Simulation summary

When GeTe in P6₃/mmc is calculated with optB88-vdW, the E − E_rocksalt is 55.11 meV atom⁻¹.

When GeS in P63/mmc is calculated with WC (remark: doubtful: it includes the strain energy of another functional's geometry), the E − E_rocksalt is 98.39 meV atom⁻¹.

We ran r2SCAN+rVV10 on YN in P6̄m2 and found that its E − E_rocksalt is 491.6 meV atom⁻¹.

When zinc-blende NbN in F4̄3m is calculated with SCAN (remark: doubtful: it includes the strain energy of another functional's geometry), the E − E_rocksalt is 224.4 meV atom⁻¹.

We ran rev-vdW-DF2 on alpha-GeSe in Pnma and found that its E − E_rocksalt is 0.73 meV atom⁻¹.